Computed values

0.25 ML O(hcp)/Ru(0001)-(2×2), surface Ru atom (bonded to O and 9 Ru, and to Ti of the adsorbate; 1.2 Å below the adsorbate-free surface's top heavy atom) beside reacted TiI4 (split into ITi (on O and Ru) and 3 × I (on Ru)), coverage = 0.99/nm2
functional: r2SCAN+rVV10
remark: other products may be lower
Ru–O bond length: 2.11 Å
shortest Ru–Ru bond: 2.58 Å
maximum bond distance r_max(Ru–Ru): 2.74 Å
surface–adsorbate Ru–Ti bond length: 2.59 Å